Crystal, Symmetry, Theory, Remark, Highest-frequency Γ mode without LO–TO splitting [cm^-1]
Ca3PSb, Pmmn, PET-OMAD-S (machine-learned potential), without LO-TO splitting, 270
BiSbTi2Zr2, I4mm, GGA-PBEsol, without LO-TO splitting, 295
MoNi2Si2, I4/mmm, SevenNet-l3i5 (machine-learned potential), without LO-TO splitting, 599
ordered Mg0.5Hg0.5Te, C2/c, MACE-MPA-0+D3(BJ) (machine-learned potential), without LO-TO splitting, 238
MoAl8, I4/mmm, PET-OMat-S (machine-learned potential), without LO-TO splitting, 326
MnO8Ta3, Cm, PET-OMat-S (machine-learned potential), not the ground state; without LO-TO splitting, 891
ordered AgInS1.5Te0.5, C2, GGA-PBEsol, without LO-TO splitting, 300
C12H10Cl2ZnN2O4, P-1, rVV10, without LO-TO splitting, 3129